Simulation summary

[r2SCAN] Ag4 Ga4 Zn3 (Pmmm): average volume per atom = 17 Å³/atom
[r2SCAN+rVV10] As1 Ca1 Sb1 Sr1 Zn1 (Cmc2_1): average volume per atom = 28 Å³/atom
[r2SCAN+rVV10] Se1 Tl2 (P-3m1): ε2^inter(3 eV) = 31, ε2^inter(5 eV) = 4.4
[r2SCAN+rVV10] La1 Li1 Se2 (R-3m): ab-plane effective electron mass = 0.54 m₀, electron effective mass along the c axis = 0.48 m₀
[r2SCAN] Ga1 Ir2 Sr2 Zn3 (Cm): formation energy from the elements = -0.4 eV atom⁻¹
[r2SCAN shifted to the HSE06 gap] Np2H2TeS (P-3m1): n(0) = 2.96, high-frequency dielectric constant = 8.78, refractive index at a wavelength of 589 nm = 2.98, birefringence in the long-wavelength limit = 0.022, birefringence at 589 nm = 0.763, optical absorption edge at 1 μm⁻¹ (direct transitions only) = 1.62 eV
[r2SCAN] B4 Ni1 Sc1 (I4/mmm): scandium 3d density of states at the Fermi energy per eV per scandium atom = 0.55, nickel 3d density of states at the Fermi energy per eV per nickel atom = 0.54, boron 2p density of states at the Fermi energy per eV per boron atom = 0.11
[r2SCAN+rVV10] Bi2 Mg1 Sr1 (I4/mmm): average volume per atom = 32 Å³/atom
[r2SCAN] H5 K3 Ni1 (P4/mbm): nickel electric field gradient (Vzz) = 0.76 ×10²¹ V/m², asymmetry parameter of the electric field gradient at Ni = 0.75, absolute value of the nuclear quadrupole coupling constant of nickel = 2.96 MHz, highest nuclear quadrupole resonance frequency of nickel = 1.62 MHz
[r2SCAN] Ba2Mn3Bi2O2 (I4/mmm): nearest-neighbour Mn–O distance = 2.19 Å, nearest-neighbour Ba–O distance = 2.78 Å, nearest-neighbour Mn–Bi distance = 2.81 Å
[r2SCAN] C2 N3 Rb1 (P2_1/c): energy above the convex hull = 0.0 meV atom⁻¹, energy of cohesion = 5.31 eV atom⁻¹, calculated density = 2.48 g/cc
[HSE06] Na1 S6 U1 Y2 (R3): calculated band gap = 2.8 eV
[r2SCAN] CuSO4·H2O (P-1): bulk modulus K = 47 GPa
[r2SCAN] Rh1 Sn3 V12 (Pmmm): V 3d electron count per atom (filled states) = 4.0, DOS-weighted average of E − EF over occupied V 3d states = -1.55 eV, Rh 4d electron count per atom (filled states) = 8.2, DOS-weighted average of E − EF over occupied Rh 4d states = -3.49 eV, Sn 5s electron count per atom (filled states) = 1.3, DOS-weighted average of E − EF over occupied Sn 5s states = -8.67 eV
[r2SCAN] Ba1 In3 Mg3 (Pmmn): Drude plasma frequency = 3.04 eV, rms band velocity at the Fermi level = 5.29 ×10⁵ m/s, resistivity–mean free path product (ρλ) = 30.4 ×10⁻¹⁶ Ω m², minimum plasma energy ħω_p = 2.28 eV, largest principal plasma frequency = 3.77 eV, product of resistivity and electron mean free path along the most favourable axis = 20.9 ×10⁻¹⁶ Ω m²
[r2SCAN+rVV10] RbKGeSe3 (P-1): splitting of the top two valence bands = 0.00 eV